| compound | case | theory | remark | thermochemical threshold energy at 0 K [eV] |
|---|---|---|---|---|
| electron-attachment-induced cleavage of vapor-phase BCl<sub>2</sub>I into neutral BCl<sub>2</sub> and the atomic iodine anion | - | B2GP-PLYP-D3(BJ)//ωB97X-D3(BJ) | not checked against measurements | 0.47 |
| the gas-phase dissociative electron attachment e⁻ + FNO2 → FNO⁻ (much stretched) + O | - | B2GP-PLYP-D3(BJ)//ωB97X-D3(BJ) | not checked against measurements | 1.49 |
| the gas-phase dissociative electron attachment e⁻ + SiCl(SH) → Si(SH) + Cl⁻ | - | B2GP-PLYP-D3(BJ)//ωB97X-D3(BJ) | not checked against measurements | 0.78 |
| gas-phase ion-pair formation e⁻ + PGMEA → CH3OCH2CH(O)CH3⁻ + CH3CO⁺ + e⁻ | parent molecule: 1-methoxy-2-propyl acetate | B2GP-PLYP-D3(BJ)//ωB97X-D3(BJ) | not checked against measurements | 9.18 |
| gas-phase dissociative electron attachment e⁻ + AlH2(OEt) → AlH(OEt) + H⁻ | - | CCSD(T)//ωB97X-D3(BJ) | not checked against measurements | 2.88 |
| gas-phase dissociative ionization e⁻ + tBuNHNH2 → NHtBu + NH2⁺ + 2 e⁻ | parent molecule: tert-butylhydrazine | CCSD(T)//ωB97X-D3(BJ) | - | 13.80 |
| gas-phase dissociative ionization e⁻ + SeCl(NMe2) → Se(NMe2) + Cl⁺ + 2 e⁻ | - | r2SCAN-D4//ωB97X-D3(BJ) | not checked against measurements | 15.60 |
| gas-phase ion-pair formation e⁻ + Ta(NtBu)Br2 → TaBr2⁻ + NtBu⁺ (rearranged) + e⁻ | - | r2SCAN-D4//ωB97X-D3(BJ) | not checked against measurements; a ground state's spin is unsure | 10.63 |
| gas-phase dissociative electron attachment e⁻ + AlH2(NMe2) → AlH2⁻ + NMe2 | - | ωB97M-V//ωB97X-D3(BJ) | not checked against measurements | 3.01 |
| gas-phase dissociative ionization e⁻ + Hacnac → CH3NHC(CH2)CHC(O)CH3 + H⁺ + 2 e⁻ | parent molecule: 4-methylamino-3-penten-2-one | PBE0-D3(BJ)//ωB97X-D3(BJ) | - | 17.37 |
| gas-phase dissociative ionization e⁻ + IrCp(C4H6) → Ir(C4H6) + Cp⁺ + 2 e⁻ | ligand: butadiene | B2GP-PLYP-D3(BJ)//ωB97X-D3(BJ) | not checked against measurements | 13.92 |
| gas-phase reaction e + GeI<sub>2</sub> → GeI + I⁺ + 2e | - | PBE0-D3(BJ)//ωB97X-D3(BJ) | not checked against measurements | 13.10 |